DFT results

With HSE06 on r2SCAN geometries, we obtain for a Zn atom (bonded to 4 O; 3.94 Å from the defect) at interstitial H (charge +1; as a hydroxyl; nearest metals Ga at 2.3 Å, Ga at 2.7 Å, Zn at 2.7 Å, In at 2.8 Å and Zn at 3.0 Å) in a-InGaZnO4 (cooling rate 270 K/ps) (remark: such values missed their lab check; a learned potential made the glass) a C_Q(⁶⁷Zn) of -25.5 MHz.